{"formula": "SrIr3Si2", "sg": "P6/mmm", "xc": "r²SCAN", "shear modulus [GPa]": 105, "Young's modulus [GPa]": 266, "Poisson ratio": 0.27, "density [g/cm³]": 11.9, "hydrostatic bulk modulus [GPa]": 188, "universal anisotropy index": 0.13}
{"formula": "PtRuO4", "sg": "I41md", "xc": "r²SCAN", "shear modulus [GPa]": 95.4, "Young's modulus [GPa]": 256, "Poisson ratio": 0.34, "density [g/cm³]": 9.31, "hydrostatic bulk modulus [GPa]": 260, "universal anisotropy index": 4.9}
{"formula": "Sn2YGe", "sg": "P4/mmm, no. 123", "xc": "r²SCAN", "shear modulus [GPa]": 21.9, "Young's modulus [GPa]": 59.2, "Poisson ratio": 0.35, "density [g/cm³]": 6.93, "hydrostatic bulk modulus [GPa]": 67.1, "universal anisotropy index": 1.0}
{"formula": "Ru6HfSc5", "sg": "Immm, no. 71", "xc": "r²SCAN", "shear modulus [GPa]": 65.7, "Young's modulus [GPa]": 173, "Poisson ratio": 0.32, "density [g/cm³]": 8.54, "hydrostatic bulk modulus [GPa]": 161, "universal anisotropy index": 0.54}
{"formula": "Pt2GeBi3", "sg": "Pm, no. 6", "xc": "r2SCAN+rVV10", "shear modulus [GPa]": 34.6, "Young's modulus [GPa]": 93.0, "Poisson ratio": 0.34, "density [g/cm³]": 12.4, "hydrostatic bulk modulus [GPa]": 99.3, "universal anisotropy index": 1.8}
{"formula": "AgPtPd2B", "sg": "P4/mmm, no. 123", "xc": "r²SCAN", "shear modulus [GPa]": 54.6, "Young's modulus [GPa]": 148, "Poisson ratio": 0.36, "density [g/cm³]": 12.1, "hydrostatic bulk modulus [GPa]": 173, "universal anisotropy index": 1.7}
{"formula": "Ca3Sr4Ba5", "sg": "P-1, no. 2", "xc": "r²SCAN", "shear modulus [GPa]": 6.3, "Young's modulus [GPa]": 15.8, "Poisson ratio": 0.26, "density [g/cm³]": 2.79, "hydrostatic bulk modulus [GPa]": 10.9, "universal anisotropy index": 2.9}
{"formula": "Sb2O9S2", "sg": "P41212, no. 92", "xc": "r²SCAN", "shear modulus [GPa]": 16.7, "Young's modulus [GPa]": 39.0, "Poisson ratio": 0.17, "density [g/cm³]": 3.90, "hydrostatic bulk modulus [GPa]": 16.9, "universal anisotropy index": 0.87}